Computed values

In$_{2}$SeS in P3m1, No. 156, (10$\bar{1}$3)-oriented surface by r2SCAN+rVV10 (remark: perhaps lowered by a distortion) → surface energy 0.29 J/m2
Zn6As3Br2Cl in I212121, (110) surface by DFT-r2SCAN → surface energy 0.35 J/m2
alpha-stannous telluride, (10$\bar{1}$1)-oriented surface by r2SCAN+rVV10 → surface energy 0.42 J/m2
Ti$_{7}$F$_{27}$ in P1, No. 1, (001)-oriented surface by r2SCAN+U+rVV10 → surface energy 0.10 J/m2
RhOsY$_{2}$ in Fm$\bar{3}$m, No. 225, (211)-oriented surface by DFT-r2SCAN → surface energy 1.84 J/m2
Na$_{2}$SiS$_{3}$ in Cmc2$_{1}$, No. 36, (310)-oriented surface by DFT-r2SCAN (remark: perhaps lowered by a distortion) → surface energy 0.33 J/m2
tetrachlorostannane in P2$_{1}$/c, No. 14, (11$\bar{1}$)-oriented surface by r2SCAN+rVV10 → surface energy 0.10 J/m2
Tl2CS3 in Cmcm, (112) surface by r2SCAN+rVV10 → surface energy 0.20 J/m2
niobium germanium carbide MAX phase, (10$\bar{1}$1)-oriented surface by DFT-r2SCAN → surface energy 2.15 J/m2
AlCu in Pmma, No. 51, (111)-oriented surface by DFT-r2SCAN → surface energy 1.07 J/m2
ZrGeSi in Cmcm, No. 63, (130)-oriented surface by DFT-r2SCAN → surface energy 1.40 J/m2
NbTa$_{3}$Si$_{2}$ in Cmmm, No. 65, (010)-oriented surface by DFT-r2SCAN → surface energy 3.00 J/m2
Ba10V6O25 in P-6, (10-12) surface by DFT-r2SCAN (remark: perhaps lowered by a distortion) → surface energy 0.61 J/m2
GaMo$_{2}$B$_{2}$ in P4/mbm, No. 127, (100)-oriented surface by DFT-r2SCAN → surface energy 2.22 J/m2
InPaO4 in P2/c, (11-1) surface by DFT-r2SCAN → surface energy 0.99 J/m2
HfAl$_{4}$CSe$_{6}$ in F$\bar{4}$3m, No. 216, (331)-oriented surface by DFT-r2SCAN (remark: perhaps lowered by a distortion) → surface energy 0.73 J/m2